DFT results

## amorphous InGaZnO4, O atom (bonded to 2 In, 1 Ga and 1 Zn; 3.04 Å from the defect) at an O vacancy holding one H (charge -1; as H on metal; the missing O was bonded to 1 In and 3 Ga; nearest metals Ga at 2.0 Å, Ga at 2.2 Å, Ga at 2.5 Å, In at 2.5 Å and In at 2.9 Å)
LAK on r2SCAN geometries results
remark: such values missed their lab check; a learned potential made the glass; metals trap two of the electrons, and in HSE06 such forms are almost never as stable as charge +1
quadrupole coupling C_Q of ¹⁷O: 3.45 MHz